Calculated properties

A H interstitial defect in bixbyite O3Sc2 (net charge -1 e) was studied in r²SCAN, where its avg. Bader charge (3 Sc sites, 4.1 Å from defect center) equals 2.07 e and its avg. Bader charge (2 O sites, 4.3 Å from defect center) equals -1.38 e.